Calculated properties

Within r²SCAN, a (001)-oriented ordered HgTe$_{0.75}$S$_{0.25}$ surface [P$\bar{4}$m2] is found to have a surface energy of 0.1 J/m².

Within r²SCAN, the (212) surface plane of lanthanum tantalate (LaTaO$_{4}$) [P4/nbm] is found to have a surface energy of 0.9 J/m².

a (0001)-oriented intermetallic EuZn$_{5}$ surface [P6/mmm] was studied in r²SCAN+rVV10, where its surface energy equals 1.4 J/m².

Within r²SCAN+rVV10, the (021) surface of RuGa15Bi8P8 [C2] is found to have a surface energy of 0.7 J/m².

Within r²SCAN+rVV10, a (212)-oriented intermetallic OsGa$_{3}$ surface [P4$_{2}$/mnm] (remark: may be polar) is found to have a surface energy of 1.8 J/m².

Within r²SCAN+rVV10, the (0001) surface plane of Hf$_{4}$SnC$_{3}$ (hafnium tin carbide) [P6$_{3}$/mmc] is found to have a surface energy of 2.2 J/m².

Within r²SCAN+rVV10, the (101) surface plane of Sr$_{3}$CuGe$_{2}$ (strontium copper germanide) [Pnma] is found to have a surface energy of 0.6 J/m².

Within r²SCAN+rVV10, the (100) surface plane of titanium(IV) nitrate (Ti(NO$_{3}$)$_{4}$) [P2$_{1}$/c] is found to have a surface energy of 0.1 J/m².

a (20$\bar{2}$3)-oriented intermetallic WCo surface [P6$_{3}$/mmc] (NM calculation) was studied in PBEsol, where its surface energy equals 3.7 J/m².

Within r²SCAN, a (211)-oriented intermetallic Ti$_{2}$TaPt$_{5}$ surface [Ibam] is found to have a surface energy of 2.2 J/m².

The (100) surface plane of Nb$_{2}$MoB$_{2}$ (niobium molybdenum boride) [P4/mbm] was studied in r²SCAN, where its surface energy equals 3.6 J/m².

Within r²SCAN+rVV10, the (107) surface plane of AgZnInTe$_{3}$ (silver zinc indium telluride) [I$\bar{4}$2d] (remark: perhaps lowered by a distortion) is found to have a surface energy of 0.5 J/m².

Within r²SCAN, the (11-23) surface of 15R-ZnS [R3m] is found to have a surface energy of 0.7 J/m².

Within r²SCAN, the (112) surface of Be8Cd7ZnSn16P32 [P-4] (remark: may be polar) is found to have a surface energy of 0.9 J/m².

Within r²SCAN, the (015) surface plane of TaFeSi$_{2}$ (tantalum iron silicide) [Immm] is found to have a surface energy of 2.3 J/m².

The (010) surface of Sr2CdAs2 [Cmc21] was studied in r²SCAN, where its surface energy equals 0.8 J/m².

The (0001) surface plane of NaZn$_{4}$As$_{3}$ (sodium zinc arsenide) [R$\bar{3}$m] was studied in r²SCAN, where its surface energy equals 0.5 J/m².

a (112)-oriented intermetallic MgPdAl$_{6}$ surface [P4/mmm] was studied in r²SCAN, where its surface energy equals 1.0 J/m².

The (100) surface plane of Zr$_{3}$Ge (zirconium germanide) [P4$_{2}$/n] was studied in r²SCAN, where its surface energy equals 1.9 J/m².

The (20-23) surface of Nb5N6 [P63/mcm] was studied in r²SCAN, where its surface energy equals 2.2 J/m².

Within r²SCAN, a (102)-oriented intermetallic Mg$_{4}$Ag$_{2}$Ga$_{5}$ surface [P2/m] is found to have a surface energy of 0.8 J/m².

a (110)-oriented O$_{6}$Si$_{2}$Zr surface [C2/c] was studied in r²SCAN, where its surface energy equals 1.5 J/m².

a (011)-oriented Ca$_{7}$MnO$_{16}$ surface [P1] was studied in r²SCAN, where its surface energy equals 0.8 J/m².

Within r²SCAN, a (103)-oriented CdMgP$_{4}$Si$_{2}$ surface [I$\bar{4}$] is found to have a surface energy of 1.0 J/m².